| compound | symmetry | case | functional | remark | result | experiment |
|---|---|---|---|---|---|---|
| GeSe | - | ultrathin sheet, uniaxially strained by +2.4% along a shortest lattice vector | PBEsol | - | energy relative to the unstrained structure 2.905 meV atom⁻¹; uniaxial stress as force per unit width (positive for tension) 1.041 N/m | - |
| BaHfNi4Al6 | P6/mmm | +1.2% biaxial strain in the (0001) plane | PBEsol | - | lattice strain Δd/d0 of the (0001) planes -0.845 % | - |
| Mo4SSeTe6 | P3m1 | - | LDA | doubtful: it includes the strain energy of another functional's geometry | enthalpy of formation -0.39 eV/atom | - |
| LaAs2FeO6 | No. 160 | - | PBE | - | reciprocal of the direction-averaged inverse hole effective mass 1.079 m_0; maximum site-projected spin moment 3.925 μ_B | - |
| Si2N2O | Cmc21 | -0.5% uniaxial strain along [001] | PBE | - | largest O–ligand distance in the first coordination shell 1.639 Å; mean transverse strain ε_trans 0.060 % | - |
| YCrO3 | No. 167 | - | LDA | not the ground state | total magnetic moment per atom 0.60 Bohr magnetons per atom | - |
| cubic ZrO2 | - | - | PBEsol | - | ρ_calc 6.290 g/cm^3; mean nearest-neighbor separation 2.194 Å; lattice constant a 5.067 Å; mean Zr-site bond distance (CN = 8) 2.194 Å | density = 6.09 g/cm³ (cubic fluorite), a = 5.07 Å (fluorite) |
| hexagonal WSi2 | P6222 | +1% biaxial strain in the (11-20) plane | PBEsol | doubtful: the gap is so narrow that the bands may be crossed or inverted | calculated bandgap energy 0.02 eV | WSi2 (hexagonal, P6222): band gap = 0.4 eV (film, resistivity vs temperature) |
| PrFe6Sn6 | No. 63 | - | PBE | - | atomic volume 17.9 A^3/atom | - |
| CuFeCl4 | No. 65 | - | HSE06 | - | maximum site-projected spin moment 3.668 μ_B | - |
| Al2InGaO6 | No. 146 | - | LDA | - | enthalpy of formation -2.75 eV/atom | - |
| cubic PbTiO3 | No. 221 | - | rev-vdW-DF2 | - | reciprocal of the direction-averaged inverse hole effective mass 0.439 m_0 | - |
| Pb2ZrTiO6 | No. 225 | - | PBEsol | - | enthalpy of formation -2.43 eV/atom | - |
| RuIrNiSi6 | No. 107 | - | SevenNet-0 (machine-learned potential) | - | Voigt–Reuss–Hill shear modulus 12.18 GPa; isotropic Young's modulus in the Voigt–Reuss–Hill (VRH) scheme 35.50 GPa; second-order elastic constant C11 141.0 GPa; second-order elastic constant C12 132.2 GPa; second-order elastic constant C13 159.3 GPa; second-order elastic constant C33 218.8 GPa | - |
| YMnCo | No. 74 | -1% (001) biaxial strain | PBEsol | - | atomic volume 15.1 A^3/atom | - |
| PtNi3Si4 | No. 6 | +1.5% (001) biaxial strain | r2SCAN | - | DOS near EF (about ±0.2 eV) 0.249 states/eV per atom; energy relative to the unstrained structure 5.330 meV atom⁻¹; half-trace of the in-plane stress tensor (compression negative) 4.498 GPa | - |